At the HISS level, the (001) surface of SrAuP (P213) (9.8 Å film) (remark: doubtful: it includes the strain energy of another functional's geometry) shows a surface energy of 0.80 J/m². At the GAM level, the HgSn₃SbP(010) surface (No. 11) (t_film = 6.0 Å) (remark: doubtful: it includes the strain energy of another functional's geometry) shows a surface energy of 0.03 J/m². At the PET-OMat-S (machine-learned potential) level, the ordered Ta₁.₅Nb₀.₅Mo(110) surface (No. 123) (t_film = 6.8 Å) shows a surface energy of 2.44 J/m². According to GGA-PBEsol, the (100) surface of HfGe2BiO8 (I-4m2) (6.8 Å film) has a surface energy of 0.70 J/m². At the HSE06 level, the La₂Ta₂O₅Se₂(101) surface (No. 139) (t_film = 12.0 Å) (remark: doubtful: it includes the strain energy of another functional's geometry) shows a surface energy of 0.84 J/m². According to TM, the (101) surface of Mg2TiAu3 (P4/mmm) (12.1 Å film) (remark: doubtful: it includes the strain energy of another functional's geometry) has a surface energy of 1.58 J/m². According to HSE06, the (101) surface of Mg4AlSn (P4/mmm) (3.9 Å film) (remark: doubtful: it includes the strain energy of another functional's geometry) has a surface energy of 0.57 J/m². At the HSE12 level, the RhPtCu₂(112̄0) surface (No. 160) (t_film = 6.6 Å) (remark: doubtful: it includes the strain energy of another functional's geometry) shows a surface energy of 1.89 J/m². According to HSE06, the Zr₃GeO(110) surface (No. 63) (t_film = 6.7 Å) (remark: doubtful: it includes the strain energy of another functional's geometry) has a surface energy of 1.89 J/m². According to r²SCAN+SOC, the TlI₃(001) surface (No. 62) (t_film = 9.6 Å) (remark: doubtful: it includes the strain energy of another functional's geometry) has a surface energy of 0.08 J/m². At the MACE-MPA-0 (machine-learned potential) level, the Ti₄MoBi(010) surface (No. 12) (t_film = 6.8 Å) shows a surface energy of 1.63 J/m². At the r²SCAN+D3(BJ)-ATM level, the VNbO₄(001) surface (No. 88) (t_film = 12.6 Å) (remark: doubtful: the cells may differ in a second way, such as a distortion that only some of them made, so their differences needn't come from the stated change) shows a surface energy of 0.73 J/m². According to r²SCAN, the ScRhAu₂(100) surface (No. 119) (t_film = 8.1 Å) has a surface energy of 1.62 J/m². According to r²SCAN+D4, the CdSiP₂ chalcopyrite(110) surface (t_film = 10.0 Å) (remark: doubtful: it includes the strain energy of another functional's geometry) has a surface energy of 0.93 J/m². According to HSE06, the (001) surface of RuRhTe4 (P21/c) (12.8 Å film) (remark: doubtful: it includes the strain energy of another functional's geometry) has a surface energy of 0.60 J/m². According to r²SCAN+SOC, the BaIr₂BAs(100) surface (No. 107) (t_film = 6.0 Å) (remark: doubtful: it includes the strain energy of another functional's geometry) has a surface energy of 1.32 J/m². According to BEEF-vdW, the (100) surface of V3Ru4Ni (I4/mmm) (4.2 Å film) (remark: doubtful: it includes the strain energy of another functional's geometry) has a surface energy of 2.44 J/m². At the GGA-PBEsol level, the BaMg₂P₂O₈(101̄1) surface (No. 147) (t_film = 4.0 Å) shows a surface energy of 0.49 J/m². According to optPBE-vdW, the Mn₂Ga₂Sn(0001) surface (No. 164) (t_film = 14.9 Å) has a surface energy of 1.39 J/m². According to r²SCAN, the (001) surface of MoAl2 (Cmcm) (7.3 Å film) has a surface energy of 2.38 J/m². According to GGA-PBEsol, the Au₇In₆Sb₂(101̄0) surface (No. 164) (t_film = 7.9 Å) has a surface energy of 0.58 J/m². According to r²SCAN+SOC, the LaHfRh₂(110) surface (No. 123) (t_film = 9.2 Å) has a surface energy of 1.13 J/m². At the PET-OMat-S (machine-learned potential) level, the monoclinic Pt₃Si(010) surface (t_film = 7.8 Å) shows a surface energy of 1.51 J/m². According to HSE06, the Ti₄Fe(101) surface (No. 87) (t_film = 11.0 Å) (remark: doubtful: it includes the strain energy of another functional's geometry) has a surface energy of 2.42 J/m². At the SevenNet-l3i5 (machine-learned potential) level, the (100) surface of Pd4Au5 (I4/mmm) (17.0 Å film) shows a surface energy of 1.39 J/m². According to PET-OMat-S (machine-learned potential), the Ti₂FeCoSb₂(112̄0) surface (No. 160) (t_film = 4.1 Å) has a surface energy of 1.49 J/m². According to GGA-PBEsol, the Nb₆CN₂(101̄0) surface (No. 162) (t_film = 9.2 Å) has a surface energy of 2.97 J/m². According to HSE06, the SnPtGe(110) surface (No. 216) (t_film = 4.4 Å) (remark: doubtful: it includes the strain energy of another functional's geometry) has a surface energy of 0.78 J/m². At the MACE-MPA-0 (machine-learned potential) level, the SrGaN(100) surface (No. 129) (t_film = 5.7 Å) shows a surface energy of 0.84 J/m². According to N12, the Rb₂NaRhF₆(110) surface (No. 225) (t_film = 12.0 Å) (remark: doubtful: it includes the strain energy of another functional's geometry) has a surface energy of 0.40 J/m². At the r²SCAN level, the Ti₄CuSi₄(010) surface (No. 12) (t_film = 3.6 Å) shows a surface energy of 2.42 J/m². According to r²SCAN, the (100) surface of FePd2Cu (I4/mmm) (7.8 Å film) has a surface energy of 1.88 J/m².